tetragonal Mn<sub>6</sub>Zn<sub>2</sub>CSe (P4/mmm) was studied in MACE-MPA-0 (machine-learned potential), where its formation energy per atom equals 0.36 eV per atom.